DFT results

Compound; Case; Functional; Shortest bond distance around Zr at the energetically preferred domain-wall site [Å]; AIM charge of Zr (Bader partitioning) at its optimal site at the domain wall [e]; Shortest Zr bond length in the preferred domain [Å]; q_Bader(Zr) in the preferred domain [e]
Zr in place of Hf at the 180° domain wall on (010) in polar orthorhombic (Pca21) Hf0.5Zr0.5O2; with the tetragonal pattern reversed and the polar layers in register, which is locally Pbca, cations ordered in planes that alternate along c, charge 0, defect at (0, 0, 0) of the non-polar parent's cell, one defect per 53 Å² of wall; r²SCAN+rVV10; 2.05; 2.69; 2.04; 2.69
Zr dopant on the Hf site at the 180° (010) domain wall in orthorhombic Pca2_1 HfO2; with the tetragonal pattern reversed and the polar layers in register, which is locally Pbca, charge 0, defect at (0, 0, 0) of the non-polar parent's cell, one defect per 53 Å² of wall; r²SCAN+rVV10; 2.04; 2.69; 2.03; 2.69
zirconium substituting for titanium at the 180-degree domain wall on (100) in tetragonal PbTiO3; with a and b clamped to SrTiO3, charge 0, defect at (0.5, 0.5, 0.5) of the non-polar parent's cell, one defect per 65 Å² of wall; r²SCAN+rVV10; 2.03; 2.65; 1.96; 2.63
Zr in place of Nb at the 180° domain wall on (11-20) in R3c LiNbO3; the Y wall, charge -1, defect at (0.5, 0.5, 0.5) of the non-polar parent's rhombohedral cell, one defect per 82 Å² of wall; r²SCAN+rVV10; 2.02; 2.70; 2.01; 2.68